Computed values

GaIn2AlO6 in R3, (0001) in-plane biaxial strain of -1.5%
functional: DFT (PBE)
ε_⊥ (normal to the (0001) plane): 1.253 %

h-BN in P63/mmc, -1% biaxial strain in the (0001) plane
functional: rev-vdW-DF2
ε_⊥ (normal to the (0001) plane): -0.161 %

2H delafossite cuprous aluminate, (0001) in-plane biaxial strain of +2.4%
functional: DFT (PBEsol)
ε_⊥ (normal to the (0001) plane): -0.788 %

PdNi in R-3m, -1.5% biaxial strain in the (0001) plane
functional: DFT (PBE)
ε_⊥ (normal to the (0001) plane): 1.133 %

calcite-type scandium borate, (0001) in-plane biaxial strain of +2.4%
functional: DFT (PBE)
ε_⊥ (normal to the (0001) plane): -2.380 %

Zr4CN3 in R-3m, (0001) in-plane biaxial strain of +1.2%
functional: DFT (PBEsol)
ε_⊥ (normal to the (0001) plane): -0.872 %

NiCoMo2P2 in P-62m, (0001) in-plane biaxial strain of +0.5%
functional: DFT (PBE)
ε_⊥ (normal to the (0001) plane): -0.462 %

Ga2In3Sb5 in R3m, (0001) in-plane biaxial strain of +1.5%
functional: DFT (PBEsol)
ε_⊥ (normal to the (0001) plane): -0.883 %

Na6PBi in P-6m2, (0001) in-plane biaxial strain of +2.25%
functional: DFT (PBEsol)
ε_⊥ (normal to the (0001) plane): -0.400 %

HgCdTe2 in P3m1, (0001) in-plane biaxial strain of +0.5%
functional: DFT (PBEsol)
ε_⊥ (normal to the (0001) plane): -0.384 %

Mo2ReS6 in P3m1, -3% biaxial strain in the (0001) plane
functional: PBE+D3(BJ)
ε_⊥ (normal to the (0001) plane): 2.710 %

HfSSe in P3m1, (0001) in-plane biaxial strain of +0.5%
functional: PBE+D3(BJ)
ε_⊥ (normal to the (0001) plane): -0.202 %

NbWS4 in P-6m2, (0001) in-plane biaxial strain of -0.5%
functional: PBE+D3(BJ)
ε_⊥ (normal to the (0001) plane): 0.098 %

wurtzite indium arsenide, (0001) in-plane biaxial strain of +0.5%
functional: DFT (PBEsol)
ε_⊥ (normal to the (0001) plane): -0.281 %

Pb2SSe in R-3m, (0001) in-plane biaxial strain of +1.5%
functional: DFT (PBEsol)
ε_⊥ (normal to the (0001) plane): -1.646 %

NbTaLi2O6 in R3, (0001) in-plane biaxial strain of +3%
functional: DFT (PBE)
ε_⊥ (normal to the (0001) plane): -0.617 %